First-principles data

formula & space group & functional & result \\
\hline
K2Tl2ZnF6 & C2/m, No. 12 & r2SCAN+SOC & valence spin splitting 0.00 meV; valence spin splitting coefficient α 0.00 eV Å; conduction spin splitting 0.00 meV; conduction spin splitting coefficient α 0.00 eV Å \\
Sc8InS4 & I4/m, No. 87 & r²SCAN & mean Bader charge (Sc) 1.20 e; mean Bader charge (In) -2.10 e; mean Bader charge (S) -1.87 e \\
Li3Rh2US6 & C2/m, No. 12 & r²SCAN & volume 17.1 Å³/atom \\
Mn3FeAsP3 & Pm, No. 6 & r²SCAN & elastic constant (C44) 93.5 GPa; elastic constant (C55) 127 GPa; elastic constant (C66) 130 GPa; elastic constant (C15) -13.9 GPa; elastic constant (C25) 6.4 GPa; elastic constant (C35) 15.7 GPa \\
Ba4RhAuZn2 & P-6m2, No. 187 & r2SCAN+rVV10 & electrons per atom (filled shells, Zn 3d) 10; band centre from the Fermi level (filled shells, Zn 3d) -7.44 eV \\
Mg3IrGa & Pmmn, No. 59 & r²SCAN & interband ε2 (3 eV) 11; interband ε2 (5 eV) 5.4 \\
MgRuTaO6 & P4_2nm, No. 102 & r²SCAN & sizes of spin moments (with spin-orbit coupling, Ru) 1.54 μB \\
Pb3(SeO3)2Cl2 & C2/c, No. 15 & r²SCAN & elastic constant (C11) 77.7 GPa; elastic constant (C12) 31.9 GPa; elastic constant (C13) 17.9 GPa; elastic constant (C22) 64.2 GPa; elastic constant (C23) 11.5 GPa; elastic constant (C33) 46.5 GPa \\
Ca2RhAu3Ga4 & P-4m2, No. 115 & r²SCAN & colour CIELAB (L*) 85; colour CIELAB (a*) -1; colour CIELAB (b*) 10; colour CIELAB (C*) 10 \\
BaAl2 & Fd-3m & r²SCAN & shear modulus 33.5 GPa; Young's modulus 80.3 GPa; Poisson ratio 0.20; density 4.13 g/cm³; hydrostatic bulk modulus 44.5 GPa; universal anisotropy index 0.00 \\
Sr2MgCu4Ga3 & P-4m2, No. 115 & r²SCAN & colour CIELAB (L*) 87; colour CIELAB (a*) -4; colour CIELAB (b*) 10; colour CIELAB (C*) 11 \\
ordered Bi2Te2.5Se0.5 & C2/m, No. 12 & r2SCAN+rVV10 & bulk over shear modulus 1.70; longitudinal sound speed 2.73 km/s; transverse sound speed 1.57 km/s; mean sound speed 1.74 km/s; Debye temperature 159 K; minimum lattice thermal conductivity 0.31 W/(m K) \\